First-principles data

GW (G₀W₀@r²SCAN) run on tetragonal Cu₆TaVS₈ in P4̄m2, no. 115 finished: bandgap calculated with spin–orbit coupling (SOC) = 2.17 eV
HSE06 run on Co3Cr3Te2O16 in Cm finished: bandgap calculated with spin–orbit coupling (SOC) = 1.31 eV
r²SCAN+rVV10 run on cubic Cs₂IrBr₆ in Fm3̄m, no. 225 finished: bandgap calculated with spin–orbit coupling (SOC) = 0.17 eV
HSE06 run on monoclinic GaSnIrS₂ in Cm, no. 8 finished: bandgap calculated with spin–orbit coupling (SOC) = 1.36 eV, calculated lowest direct bandgap including spin-orbit interaction = 1.40 eV
r2SCAN run on orthorhombic TlSm₂F₇ in Cmmm, no. 65 (remark: 4f levels left out) finished: bandgap calculated with spin–orbit coupling (SOC) = 5.55 eV, calculated lowest direct bandgap including spin-orbit interaction = 5.67 eV
r2SCAN run on tetragonal NaPuMo₂O₈ in I4̄, no. 82 finished: bandgap calculated with spin–orbit coupling (SOC) = 0.51 eV
r²SCAN+rVV10 run on monoclinic Na₃Er₂BiTe₆ in C2/m, no. 12 (remark: 4f levels left out) finished: bandgap calculated with spin–orbit coupling (SOC) = 1.48 eV, calculated lowest direct bandgap including spin-orbit interaction = 1.50 eV
HSE06 run on rhombohedral KTl₂TbBr₆ in R3, no. 146 (remark: 4f levels left out) finished: bandgap calculated with spin–orbit coupling (SOC) = 4.46 eV, calculated lowest direct bandgap including spin-orbit interaction = 4.55 eV
r²SCAN+U run on triclinic Ac₂MnIrO₈ in P1̄, no. 2 finished: bandgap calculated with spin–orbit coupling (SOC) = 0.42 eV
r2SCAN run on monoclinic LiTlIrF₆ in C2/c, no. 15 finished: bandgap calculated with spin–orbit coupling (SOC) = 0.80 eV
r2SCAN run on PbTmCuSe3 in Pnma (remark: 4f levels left out) finished: bandgap calculated with spin–orbit coupling (SOC) = 1.03 eV, calculated lowest direct bandgap including spin-orbit interaction = 1.34 eV
r²SCAN+rVV10 run on monoclinic ErBiI₆ in C2, no. 5 (remark: 4f levels left out) finished: bandgap calculated with spin–orbit coupling (SOC) = 2.02 eV, calculated lowest direct bandgap including spin-orbit interaction = 2.08 eV
HSE06 run on monoclinic K₂PrBiS₄ in P2/m, no. 10 (remark: 4f levels left out) finished: bandgap calculated with spin–orbit coupling (SOC) = 2.33 eV, calculated lowest direct bandgap including spin-orbit interaction = 2.41 eV
r²SCAN+rVV10 run on SrIrCl6 in C2/m finished: bandgap calculated with spin–orbit coupling (SOC) = 0.36 eV
HSE06 run on rhombohedral Pr₃BiO₆ in R3̄, no. 148 (remark: 4f levels left out) finished: bandgap calculated with spin–orbit coupling (SOC) = 3.42 eV, calculated lowest direct bandgap including spin-orbit interaction = 3.43 eV
r²SCAN+rVV10 run on tetragonal Cs₂IrBr₄Cl₂ in I4/mmm, no. 139 finished: bandgap calculated with spin–orbit coupling (SOC) = 0.25 eV